Computed values

* orthorhombic Sn4Cu4Tb3 in Immm, No. 71: r²SCAN electrons per atom (filled shells, Sn 5p) 3.2, band centre from the Fermi level (filled shells, Sn 5p) -2.72 eV